Calculated properties

an intermediate of the gas-phase ligand exchange RhH2F4 + AlH3 → RhH3F3 + AlH2F, quartet, whose only reacting bonds are the old Rh-F and the new Al-F by ωB97X-D3(BJ) => Al-F bond distance (bond that forms during the reaction) 1.77 Å, Mayer bond order for the aluminum–fluorine bond established in the course of the reaction 0.66
product complex of the gas-phase ligand exchange AlF3 + Al(N(CH3)2)3 → Al(N(CH3)2)F2 + Al(N(CH3)2)2F, singlet spin state by ωB97X-D3(BJ) => Al-F bond distance (bond that forms during the reaction) 1.67 Å, Mayer bond order for the aluminum–fluorine bond established in the course of the reaction 1.10
gas-phase ligand exchange AlF3 + Si(CH3)3(N(CH3)2) → Al(N(CH3)2)F2 + SiF(CH3)3 by ωB97X-D3(BJ) => length of the first reactant's aluminum–fluorine bond undergoing reaction 1.64 Å, Mayer bond order in reactant 1 of the Al–F bond involved in the reaction 1.15, Al Hirshfeld charge (first reactant) 0.86 e, length of the reacting Si–N bond in the second reactant 1.74 Å, Si-N Mayer BO (reacting bond, reactant 2) 1.07, charge on the silicon centre in the second reactant by Hirshfeld partitioning 0.41 e
product-side complex on the gas-phase ligand-exchange pathway from Nb(CH3)2F3 + Al(CH3)3 to Nb(CH3)3F2 + Al(CH3)2F, singlet spin state by ωB97X-D3(BJ) => Al-F bond distance (bond that forms during the reaction) 1.80 Å, Mayer bond order for the aluminum–fluorine bond established in the course of the reaction 0.61